Computed values

r2SCAN+D3(BJ) run on AuAlS2 [Pccm] finished: lowest Γ-point phonon frequency excluding acoustic modes (imaginary reported as negative) = 47.01 cm^-1, direction-averaged lattice contribution to the thermal conductivity at room temperature = 9.114 W/(m K), average κL at room temperature (isotopically pure) = 9.172 W/(m K)
PBEsol run on Ba3As2P4N8O6 [P-1], +2.4% uniaxial strain along [001], other dimensions held finished: lowest Γ-point phonon frequency excluding acoustic modes (imaginary reported as negative) = 47.26 cm^-1, average electronic part of the relative permittivity = 4.019, static refractive index n(0) averaged over directions = 2.005
PBEsol run on thallium tungsten chloride (Tl2WCl6) [Fm-3m, cubic] finished: lowest Γ-point phonon frequency excluding acoustic modes (imaginary reported as negative) = 22.86 cm^-1
PET-MAD-S 1.6 (machine-learned potential) run on In4PNSb2 [Amm2, orthorhombic] finished: lowest Γ-point phonon frequency excluding acoustic modes (imaginary reported as negative) = 41.18 cm^-1
PBEsol run on Na4AuIBrCl [P2/m, monoclinic], ε_[001] = -1.6%, uniaxial finished: lowest Γ-point phonon frequency excluding acoustic modes (imaginary reported as negative) = 30.79 cm^-1, average electronic part of the relative permittivity = 3.781, static refractive index n(0) averaged over directions = 1.944
PET-OMAD-S (machine-learned potential) run on NiCu4 [I4/m], +1.2% biaxial strain in the (001) plane finished: lowest Γ-point phonon frequency excluding acoustic modes (imaginary reported as negative) = 162.3 cm^-1
PBEsol run on molybdenum zirconium tantalum silicide (MoZrTa2Si2) [Fmm2, orthorhombic] finished: lowest Γ-point phonon frequency excluding acoustic modes (imaginary reported as negative) = 112.8 cm^-1, λ = 0.327, electron mean free path at room temperature = 4.552 nm
PBEsol run on ScTa5 intermetallic [Cmmm, orthorhombic] finished: lowest Γ-point phonon frequency excluding acoustic modes (imaginary reported as negative) = 72.03 cm^-1
PBEsol run on Ti3MnFe2 [P4/mmm], at 4 GPa finished: lowest Γ-point phonon frequency excluding acoustic modes (imaginary reported as negative) = 116.2 cm^-1
r2SCAN run on cadmium manganese chromium selenide (CdMnCr4Se8) [F-43m, cubic] finished: lowest Γ-point phonon frequency excluding acoustic modes (imaginary reported as negative) = 82.09 cm^-1
r2SCAN run on Al4P3As [R3m, rhombohedral], at 2 gigapascals finished: lowest Γ-point phonon frequency excluding acoustic modes (imaginary reported as negative) = 73.65 cm^-1, direction-averaged lattice contribution to the thermal conductivity at room temperature = 59.24 W/(m K), lattice thermal conductivity perpendicular to the c axis at room temperature = 70.75 W/(m K), average κL at room temperature (isotopically pure) = 59.24 W/(m K)
r2SCAN run on lutetium gallium aluminum selenide (LuGaAl2Se6) [R3m, rhombohedral] finished: lowest Γ-point phonon frequency excluding acoustic modes (imaginary reported as negative) = 14.49 cm^-1